Computed values

| Compound | Symmetry | Case | Functional | Remark | Result |
|---|---|---|---|---|---|
| α-Al2O3 | R-3c, rhombohedral | carbon-vacancy pair (C_Al–Va_Al), charge +2, spin 2, about C1 symmetry, nucleus: O with 3 Al at 1.89 to 1.98 Å, with the most spin, mean of 2 alike | HSE06 | the ground state is unsure | isotropic hyperfine interaction with the oxygen-17 nucleus -13.3 MHz; anisotropic part b of the ¹⁷O hyperfine interaction (A∥ = a_iso + 2b) -30.3 MHz; CQ(¹⁷O) -12.5 MHz; η_EFG 0.18; integrated spin magnetization in the atom's Voronoi volume 0.786 electrons; spin-up minus spin-down s occupation in the atom's PAW sphere 0.013 electrons |
| monoclinic HfO2 | P21/c | Co on Hf's site, charge +2, spin 3/2, about C1 symmetry, nucleus: O with 3 Hf at 2.13 to 2.20 Å, 2.9 Å from the atom with the most spin | r2SCAN on HSE06 geometries | a lower, rearranged state exists; the ground state is unsure; in a test radical the isotropic part was over 25% off the all-electron value | isotropic hyperfine interaction with the oxygen-17 nucleus -29.2 MHz; anisotropic part b of the ¹⁷O hyperfine interaction (A∥ = a_iso + 2b) -35.6 MHz |
| alpha-quartz SiO2 | P3221 | N on O's site next to interstitial F, charge +1, spin 1/2, about C1 symmetry, nucleus: O with 2 Si at 1.58 to 1.64 Å, 2.68 Å from the atom with the most spin | r2SCAN on HSE06 geometries | in a test radical the isotropic part was over 25% off the all-electron value | isotropic hyperfine interaction with the oxygen-17 nucleus -3.47 MHz; anisotropic part b of the ¹⁷O hyperfine interaction (A∥ = a_iso + 2b) -4.99 MHz |
| baddeleyite (ZrO2) | - | oxygen self-interstitial (O_i), charge -1, spin 1/2, about C1 symmetry, nucleus: O with 3 Zr at 2.06 to 2.12 Å, 4.46 Å from the atom with the most spin | HSE06 | this charge is never the stable one | isotropic hyperfine interaction with the oxygen-17 nucleus -5.07 MHz; anisotropic part b of the ¹⁷O hyperfine interaction (A∥ = a_iso + 2b) -2.98 MHz; CQ(¹⁷O) -0.80 MHz; η_EFG 0.63; integrated spin magnetization in the atom's Voronoi volume 0.017 electrons; spin-up minus spin-down s occupation in the atom's PAW sphere 0.001 electrons |